Task: estimate the HSEsol result for a thin (001)-oriented layer of Zr₃As₂ (about 10 Å thick, with Hf for the outermost Zr).
Answer: N(E) within ~0.2 eV of EF 0.461 states/eV per atom

Q: What does DD-PBE0 give for manganese incorporated on the scandium sublattice (site 2 of 5) in YSc₅InN₇ [R3m] (1 in 15)?
A: The calculated HOMO-LUMO gap is 0.676 eV, the net μ_spin per cell is 4 μB and the maximum local spin moment is 3.556 μB.

Q: What does DFT-PBEsol give for mercury incorporated on the gallium sublattice (14-fold site) in Ir₃PtGa₄ [P4/mmm] (1 in 16)?
A: The energy of substitution is 2.2 eV.

Q: What does SevenNet-l3i5 (machine-learned potential) give for BaCa2PSb [P4mm]?
A: The V/N is 39 Å³ per atom.

Q: What does DFT-PBEsol give for a Ga₂Al₂NP₃(11-20) slab [P3m1] (5.5 Å film)?
A: The average nearest-neighbor distance is 2.154 Å, the distance between the top and bottom atomic planes of the slab is 4.305 Å and the shortest interatomic distance is 1.841 Å.

Q: What does DFT-HSE06 give for an Ag₄Zn(110) slab [C2/m] (10.2 Å film)?
A: The N(E) within ~0.2 eV of EF is 0.271 states/eV per atom.

Q: What does DFT-PBEsol give for Sb substituting for Cu in Cu3Sn [P63/mmc] (1 in 18) (remark: doubtful)?
A: The energy of substitution is 1.7 eV.

Q: What does HISS give for a Gd₂OS₂(010) slab [P2₁/c] (10.4 Å film)?
A: The magnetization M is 2.8 Bohr magnetons per atom.